tetragonal (P42/nmc) ZrO2 with La on 6.25% of the cation sites and compensating vacancies on 1.56% of the O sites, clamped to the polar phase's (111) plane at -3% biaxial strain, in its own lowest orientation, one quasi-random Zr30La2O63 cell | r²SCAN+rVV10 (remark: the tetragonal cell is distorted, and is tetragonal only on average) | mean Bader charge of La 2.15 e
polar orthorhombic (Pca21) HfO2 with La on 6.25% of the cation sites and P on 6.25% of the cation sites, stress-free, Hf28La2P2O64 SQS supercell, one configuration | r²SCAN+rVV10 (remark: the polar phase is strongly distorted) | mean Bader charge of La 2.16 e | mean Bader charge of Hf 2.73 e | mean Bader charge of P 3.86 e | mean Bader charge of O -1.38 e